| Crystal | Symmetry | System | Functional | Result |
|---|---|---|---|---|
| ordered Zr0.5Ti0.5Te2 | C2/m, no. 12 | +1.2% uniaxial deformation along [100] | rVV10 | longest Zr bond length in the first coordination shell 2.915 angstrom; average lateral strain -0.264 % |
| Cu2ZrTe3 | C2/m | at 6 GPa | r²SCAN | longest Zr bond length in the first coordination shell 2.997 angstrom; relative volume variation -10.06 % |
| monoclinic ZrMo2O8 | C2/c, no. 15 | -2.25% uniaxial deformation along [001] | r²SCAN | longest Zr bond length in the first coordination shell 2.263 angstrom; average lateral strain 0.579 % |